First-principles data

DD-PBE0 on HSE06 geometries predicts that a complex of Al-site Si and Al-site Mg (Si<sub>Al</sub>–Mg<sub>Al</sub>) in aluminum nitride (charge +1, spin 1/2, about C1 symmetry, nucleus: Al with 4 N at 1.86 to 1.91 Å, 1.9 Å from the atom with the most spin) (remark: the sign means little, as η is near 1) has a ²⁷Al nuclear quadrupole coupling constant (NQCC) of -4.61 MHz. RPBE predicts that Mn_4 on Ru(0001) with every fcc hollow filled by H (unreacted with the surface) (remark: the same calculation in r2SCAN+rVV10 missed its lab check; a larger cell may hold a lower, longer shape; rests on an intact structure that is metastable against reacting with the surface) has an E<sub>upright</sub>/heaped − E<sub>flat</sub> of 0.53 eV. DD-PBE0 on HSE06 geometries predicts that Sn-site Ni (Ni<sub>Sn</sub>) in rutile tin dioxide (charge +1, spin 1/2, about C2v symmetry, nucleus: Sn with 6 O at 2.02 to 2.30 Å, 2.3 Å from the atom with the most spin, mean of 2 alike) (remark: the isotropic part lacks core polarization) has a ¹¹⁹Sn isotropic hyperfine parameter of 71.8 MHz and an anisotropic ¹¹⁹Sn hyperfine coupling constant b (A∥ = a + 2b) of 4.83 MHz. ωB97M-V/SMD//B3LYP-D4 predicts that NH<sub>3</sub>-facilitated water attack on cluster-modeled TiO<sub>2</sub> (Ti(OH)<sub>3</sub>-OTi(OH)<sub>3</sub>) with Ti-O bond rupture in an aqueous medium (3 further explicit waters, etchant at 1 mol/L, hydrolysis) (remark: this method missed its lab check; includes the metal's uptake of water; the metal may hold too few waters; forms with a further bridge, which can be much lower, were left out) has a classical barrier height for Ti–O bond rupture relative to separated reactants of -63.9 kJ mol⁻¹.